Simulation summary

Compound; Theory; Remark; Result
Li(110) coating on Si3N4(10−10) (β-silicon nitride type); r2SCAN+rVV10; this method failed its lab check; "interfacial cleavage energy 2.85 J m-2; work of adhesion (capped at twice the metal surface energy) 1.10 J m-2; Young contact angle θ_Y 0 deg"
Au(111) coating on SnO2-terminated cubic perovskite-structured BaSnO3(001); r2SCAN+rVV10; this method failed a lab check: a work of adhesion's change between two substrates; "interfacial cleavage energy 1.12 J m-2; work of adhesion (capped at twice the metal surface energy) 1.12 J m-2; Young contact angle θ_Y 95 deg"
Sn(110) [I4_1/amd]/TeO3(0001) [R-3c] interface; r2SCAN+rVV10; this method failed a lab check: work of separation; work of separation (WoS) 3.43 J m-2
Pmc21 AlGaN2(110) [wurtzite (10-10)] on R-3m LaCuO2(01-12); r2SCAN+rVV10; -; "work of separation (WoS) 1.63 J m-2; closest atomic contact across the interface 1.77 Å; interface dipole potential step ΔV 1.13 eV"
Sc(0001) coating on Fe2P-structured Pd2Si(11−21); r2SCAN+rVV10; this method failed its lab check; "interfacial cleavage energy 3.76 J m-2; work of adhesion (capped at twice the metal surface energy) 3.00 J m-2; Young contact angle θ_Y 0 deg"
B(10-11) [R-3m]/Ca2Ge(100) [Pnma] interface; r2SCAN+rVV10; -; "work of separation (WoS) 2.50 J m-2; closest atomic contact across the interface 2.24 Å; interface dipole potential step ΔV 2.13 eV"
bilayer of MgMoTeO6; r2SCAN+rVV10; -; "reversible work of separation per unit interface area 0.514 J m-2; interlayer shear force constant per unit area 47.9 GPa/nm; spacing between the closest atomic planes of the two layers 1.274 Å"
P6/mmm BaAg5(0001) on Pm-3m SrTl(111); r2SCAN+rVV10; -; "work of separation (WoS) 1.71 J m-2; closest atomic contact across the interface 3.20 Å; ΔΦ (film relative to the substrate) 0.66 eV"
P63/mmc Cr2AlC(0001) on I-42m Zr3GeO8(101); r2SCAN+rVV10; this method failed a lab check: work of separation; work of separation (WoS) 2.24 J m-2
SnSe2(0001) [P-3m1]/CoF2(100) [P4_2/mnm] interface; r2SCAN+rVV10; -; "work of separation (WoS) 0.25 J m-2; closest atomic contact across the interface 3.06 Å; interface dipole potential step ΔV -0.20 eV"
R-3m GeSb2Te4(0001) on Pm-3m LaAlO3(110); r2SCAN+rVV10; -; "work of separation (WoS) 0.38 J m-2; closest atomic contact across the interface 3.19 Å; interface dipole potential step ΔV -0.16 eV"
Al3Sc(111) coating on Si-terminated 312 MAX-structured Ti3SiC2(0001); r2SCAN+rVV10; -; "interfacial cleavage energy 2.55 J m-2; work of adhesion (capped at twice the metal surface energy) 2.55 J m-2; Young contact angle θ_Y 45 deg; equilibrium interface separation d_eq 2.19 Å"
SiC(100) [F-43m]/LaP(100) [Fm-3m] interface; r2SCAN+rVV10; -; "work of separation (WoS) 3.64 J m-2; closest atomic contact across the interface 1.84 Å; interface dipole potential step ΔV 2.70 eV"
Ru(0001) coating on rock salt-structured HfC(001); r2SCAN+rVV10; -; "interfacial cleavage energy 3.48 J m-2; work of adhesion (capped at twice the metal surface energy) 3.48 J m-2; Young contact angle θ_Y 86 deg; equilibrium interface separation d_eq 2.10 Å"
Hf3Si2(100) [P4/mbm]/Co2B(211) [I4/mcm] interface; r2SCAN+rVV10; -; "work of separation (WoS) 4.54 J m-2; closest atomic contact across the interface 2.26 Å; ΔΦ (film relative to the substrate) -1.52 eV"
In(101) coating on TiO2-terminated cubic perovskite-structured BaTiO3(001); r2SCAN+rVV10; this method failed a lab check: a work of adhesion's change between two substrates; "interfacial cleavage energy 0.87 J m-2; work of adhesion (capped at twice the metal surface energy) 0.87 J m-2"
Hf2Si(001) [I4/mcm]/WN(10-10) [P-6m2] interface; r2SCAN+rVV10; -; "work of separation (WoS) 4.39 J m-2; closest atomic contact across the interface 2.16 Å; ΔΦ (film relative to the substrate) -0.64 eV"
Ta2O5(110) [C2/c]/MoO3(100) [Pnma] interface; r2SCAN+rVV10; -; "work of separation (WoS) 0.38 J m-2; closest atomic contact across the interface 2.24 Å; interface dipole potential step ΔV 0.30 eV"
ZrMo2O8(001) [C2/c]/Si3N4(10-10) [P31c] interface; r2SCAN+rVV10; -; "work of separation (WoS) 1.28 J m-2; closest atomic contact across the interface 1.65 Å; interface dipole potential step ΔV -0.41 eV"
Pt2Ge(10-10) [P-62m]/Nb2Se(001) [C2/m] interface; r2SCAN+rVV10; -; "work of separation (WoS) 1.90 J m-2; closest atomic contact across the interface 2.59 Å; ΔΦ (film relative to the substrate) 1.53 eV"
TlAsS2(001) [P2_1/c]/AlAs(110) [F-43m] interface; r2SCAN+rVV10; -; "work of separation (WoS) 0.34 J m-2; closest atomic contact across the interface 2.33 Å; interface dipole potential step ΔV -0.84 eV"
Ir(111) coating on ZrO2(001) (tetragonal zirconia type); r2SCAN+rVV10; this method failed a lab check: a work of adhesion's change between two substrates; "interfacial cleavage energy 1.35 J m-2; work of adhesion (capped at twice the metal surface energy) 1.35 J m-2; Young contact angle θ_Y 122 deg"
Tl(0001) coating on δ-MoN-structured MoN(10−10); r2SCAN+rVV10; -; "interfacial cleavage energy 1.11 J m-2; work of adhesion (capped at twice the metal surface energy) 0.94 J m-2; Young contact angle θ_Y 0 deg; equilibrium interface separation d_eq 2.33 Å"
Fm-3m CoSi2(111) on R-3m YOF(0001); r2SCAN+rVV10; this method failed a lab check: work of separation; work of separation (WoS) 0.44 J m-2
Mg2Si(110) [Fm-3m]/AgInSe2(101) [I-42d] interface; r2SCAN+rVV10; -; "work of separation (WoS) 1.02 J m-2; closest atomic contact across the interface 2.40 Å; interface dipole potential step ΔV -0.70 eV"
TiC(100) [Fm-3m]/AlGaN2(010) [Pmc2_1] [wurtzite (10-10)] interface; r2SCAN+rVV10; this method failed a lab check: work of separation; work of separation (WoS) 1.45 J m-2
Sr3SiO5(101) [P4/ncc]/Y2SiO5(10-1) [C2/c] interface; r2SCAN+rVV10; -; "work of separation (WoS) 1.56 J m-2; closest atomic contact across the interface 2.15 Å; interface dipole potential step ΔV -1.56 eV"
Y2C(0001) [R-3m]/Mo2N(001) [I4_1/amd] interface; r2SCAN+rVV10; -; "work of separation (WoS) 2.94 J m-2; closest atomic contact across the interface 2.51 Å; ΔΦ (film relative to the substrate) 0.33 eV"
P21/c Ba2TiO4(10-1) on F-43m TaRuSb(110); r2SCAN+rVV10; -; "work of separation (WoS) 1.71 J m-2; closest atomic contact across the interface 1.92 Å; interface dipole potential step ΔV -2.43 eV"
P63/mmc MoTe2(0001) on P-4m2 HgCdTe2(112) [zincblende (110)]; r2SCAN+rVV10; -; "work of separation (WoS) 0.21 J m-2; closest atomic contact across the interface 3.58 Å; interface dipole potential step ΔV -0.02 eV"
ZrO2(100) [P4_2/nmc]/GaN(110) [F-43m] interface; r2SCAN+rVV10; -; "work of separation (WoS) 1.79 J m-2; closest atomic contact across the interface 1.88 Å; interface dipole potential step ΔV -1.06 eV"
SrGa4(112) [I4/mmm]/RbIO3(11-20) [R3m] interface; r2SCAN+rVV10; this method failed a lab check: work of separation; work of separation (WoS) 0.54 J m-2